Computed values

Within r²SCAN+rVV10, w-AlN:Lu with Lu at 16.7% of cation sites ((0001) film at +3% biaxial strain, one quasi-random Al40Lu8N48 cell) is found to have a mean Z*$_{⊥}$(Al), perpendicular to c of 2.59 e, a Z*$_{33}$(Al), mean, with axis 3 along c of 2.77 e, a mean Z*$_{⊥}$(Lu), perpendicular to c of 2.81 e, a Z*$_{33}$(Lu), mean, with axis 3 along c of 3.32 e, a mean Z*$_{⊥}$(N), perpendicular to c of -2.63 e and a Z*$_{33}$(N), mean, with axis 3 along c of -2.86 e.
Within LAK on r²SCAN geometries, an In atom (bonded to 6 O; 3.93 Å from the defect) at an O vacancy (charge 0; the missing O was bonded to 1 In, 1 Ga and 2 Zn; nearest metals Ga at 1.5 Å, In at 1.9 Å, Zn at 2.2 Å, Zn at 2.5 Å and In at 3.5 Å) in amorphous InGaZnO4 (cooled at 270 K/ps) (remark: such values missed their lab check, which had only other elements; a learned potential made the glass) is found to have a C_Q (e²qQ/h) of ¹¹⁵In of 146 MHz.
Within optB88-vdW//rev-vdW-DF2, the Langmuir–Hinshelwood step cyclo[C(CC)CCHCHCHCH](a) + O(a) → cyclo[C(CC)CCCHCHCH](a) + OH(a) over Ru(10$\bar{1}$5) (remark: not checked against measurements) is found to have a ΔE$_{rxn}$ (species adsorbed separately) of 0.45 eV.
Within ωB97M-V/C-PCM//B3LYP-D4, the H$_{3}$PO$_{4}$-assisted Si-O hydrolysis step in aqueous etching of SiO$_{2}$ (modeled by the Si(OSiH$_{3}$)$_{3}$-OH cluster) (3 further explicit waters, etchant at 1 mol/L, associative path) (remark: this method missed its lab check) is found to have a ΔG‡(25 °C, largest rise from reactants or any earlier minimum) of 80.2 kJ/mol and a per-bond log10 TST rate (rate in s⁻¹) for 1 M etchant at T = 25 °C of -1.3.
An O atom (of a hydroxyl; neighbours In at 2.17 Å (which has 6 O), Ga at 2.17 Å (6 O), In at 2.34 Å (5 O); H at 0.979 Å; 0.98 Å from the defect) at an O vacancy holding two H (charge +2; as one H on metal and a hydroxyl; the missing O was bonded to 3 In; nearest metals In at 1.8 Å, In at 2.2 Å, In at 2.3 Å, In at 3.7 Å and In at 3.7 Å) in amorphous In-Ga oxide (In:Ga = 3:1) was studied in LAK on r²SCAN geometries (remark: such values missed their lab check; a learned potential made the glass), where its ¹⁷O quadrupolar coupling constant C_Q equals -5.58 MHz and its η (EFG) equals 0.11.
Within ωB97M(2)//PBE0-D3(BJ), the gas-phase reaction Nb2(CH3O)10 → 2 Nb(CH3O)5 (remark: not checked against measurements) is found to have an enthalpy of dissociation at 298 K of 152.3 kJ/mol.
the reaction C2H6* → C2H5* + H* on Si-terminated NiSi2(111) was studied in r²SCAN+rVV10//rev-vdW-DF2 (remark: not checked against measurements), where its ΔE$_{rxn}$ (species adsorbed separately) equals -0.65 eV.
the reaction SiFCH3* → CH3* + SiF* on Ni-terminated δ-Ni2Si(100) (axes b < a < c) was studied in optB88-vdW//rev-vdW-DF2 (remark: not checked against measurements), where its ΔE$_{rxn}$ (species adsorbed separately) equals 0.22 eV.
Within binary-encounter-Bethe (BEB) theory on Hartree-Fock orbitals with an ωB97M-V threshold, gaseous SeH(OtBu) (name: (tert-butoxo)hydridoselenium) (remark: not checked against measurements) is found to have a peak electron-impact TICS of 16.0 Å² and an electron energy at the ionization cross section maximum of 75 eV.
Within LAK on r²SCAN geometries, an In atom (bonded to 6 O; 3.88 Å from the defect) at interstitial H (charge -1; as H on metal; nearest metals Ga at 1.5 Å, Ga at 2.5 Å, In at 2.6 Å, In at 3.0 Å and In at 3.1 Å) in amorphous In-Ga-Zn-O (In:Ga:Zn = 2:2:1) (remark: such values missed their lab check, which had only other elements; a learned potential made the glass; usually not the lowest form at this charge; includes a lasting rearrangement of the glass) is found to have a C_Q (e²qQ/h) of ¹¹⁵In of 197 MHz.
an isolated pair of neutral H and Zr atoms (lowest electronic state found, relative to the separate atoms) was studied in scalar-relativistic MP2 (remark: not checked against measurements), where its pair interaction energy at an interatomic distance of 0.05 Å equals 7663.7 eV, its pair interaction energy at an interatomic distance of 0.07 Å equals 4800.5 eV, its pair interaction energy at an interatomic distance of 0.1 Å equals 2816.0 eV, its pair interaction energy at an interatomic distance of 0.125 Å equals 1958.7 eV, its pair interaction energy at an interatomic distance of 0.15 Å equals 1423.0 eV and its pair interaction energy at an interatomic distance of 0.2 Å equals 825.0 eV.
Within r²SCAN, Li migration by the interstitial mechanism in 3C-SiC in F-43m (path: the lowest for long-range travel, charge +1) (remark: not checked against measurements) is found to have a lowest eigenvalue of the saddle-point elastic dipole tensor relative to the orientation-averaged ground state (positive for lattice expansion) of -4.1 eV, a second-largest eigenvalue of the migration dipole tensor P$_{sad}$ − ⟨P$_{gs}$⟩, ground state averaged over its orientations, positive sign for dilation of 5.5 eV and a maximum eigenvalue of the elastic dipole difference P$_{saddle}$ − ⟨P$_{gs}$⟩, with ⟨ ⟩ the average over orientations (positive = expansive) of 5.5 eV.
One Cl2 molecule in non-crystalline Si$_{4}$O$_{5}$N$_{2}$ (at one cell's bottleneck, in a ring of 8 Si, 2 N and 6 O atoms, centred 1.82 Å from the nearest atom of the undisturbed glass, closest contact Cl to O 2.64 Å) was studied in PBE0-D3(BJ) on r²SCAN+rVV10 geometries (remark: not checked against measurements; a learned potential made the glass; for the intact gas, which may also react with the glass), where its permeation activation energy E$_{P}$ (maximum along the most favorable pathway through the glass, measured from the free gas) equals 1.88 eV and its migration barrier from the lowest-energy site to the highest saddle point on the most favorable path through the glass equals 1.82 eV.
Within r²SCAN, an O atom (bonded to 3 In and 1 Zn; 3.04 Å from the defect) at an O vacancy (charge 0; the missing O was bonded to 2 In and 1 Zn; nearest metals In at 1.7 Å, Zn at 1.8 Å, In at 1.9 Å, In at 3.3 Å and Zn at 3.3 Å) in amorphous In-Ga-Zn-O (In:Ga:Zn = 3:1:1) (remark: such values missed their lab check; a learned potential made the glass; it may ionize in a larger cell; includes a lasting rearrangement of the glass) is found to have a ¹⁷O quadrupolar coupling constant C_Q of -1.91 MHz and a η (EFG) of 0.64.
Within r²SCAN, one Cl atom captured by the Ru monovacancy in Al$_{3}$Ru$_{2}$ in I4/mmm, no. 139 (Cl next to 4 Ru and 5 Al, one Al atom moved from its own site to a site of Ru) is found to have a QTAIM atomic charge q(Cl) of -0.70 e and a V$_{Bader}$(Cl) of 14.6 Å³.
Within PBEsol on HSE06 geometries, a N–O defect pair (N$_{\mathrm{Si}}$–O$_{\mathrm{i}}$) in diamond cubic silicon (charge 0, spin 1/2, about C1 symmetry, nucleus: Si with 4 Si at 2.35 to 2.36 Å, 5.81 Å from the atom with the most spin) is found to have a site spin magnetisation (Voronoi-cell integration) of 0.018 electrons.